Calculated properties

RbAuF6 (R-3), +1% biaxial strain in the (0001) plane, other dimensions held; DD-RSH-CAM; calculated band gap 8.6 eV
HfRh5 (Cmmm), +1% biaxial strain in the (001) plane, other dimensions held; HSE12s; calculated band gap 0.0 eV
krypton (P6_3/mmc); r2SCAN+D3(BJ); volume 46 Å³ per atom
η-AuSn4 (Ccce), +2.4% uniaxial strain along [100]; DFT (r2SCAN); density of states within about 0.2 eV of the Fermi level 0.423 states/eV per atom; uniaxial stress, positive in tension 1.141 GPa
RbSbV2O6 (I-42m); WC (remark: doubtful: it includes the strain energy of another functional's geometry); formation energy -1.9 eV per atom
W2MoCo2Ni7 (C2/m), -3% biaxial strain in the (010) plane; DFT (r2SCAN); longest distance from W to its first shell of neighbours 2.604 Å; strain normal to the (010) plane 3.635 %
beryllium oxide (P4_2/mnm); DFT-LDA (remark: without LO-TO splitting); highest zone-center phonon frequency 997 cm⁻¹ [measured: BeO (bromellite, P63mc): highest zone-centre phonon 1097 cm⁻¹ (Raman)]
LaLuAu2O6 (R32); SevenNet-l3i5 (machine-learned potential); lowest optical phonon at the zone centre (negative if imaginary) -208.2 cm⁻¹
Ti5Ni3 (P4/mmm); DFT-LDA (remark: doubtful: it includes the strain energy of another functional's geometry); formation energy -0.3 eV per atom
In2SeS (P-6m2), +2% biaxial strain in the (0001) plane; r2SCAN+D3(BJ); volume 29 Å³ per atom
In2Ga3P4As (Cm), -1% uniaxial strain along [100]; hybrid DFT (HSE06); longest distance from Ga to its first shell of neighbours 2.444 Å; mean transverse strain 0.212 %
InAl4P4As (Imm2); DFT (r2SCAN) (remark: doubtful); hole mass (harmonic mean over directions) 0.370 m_e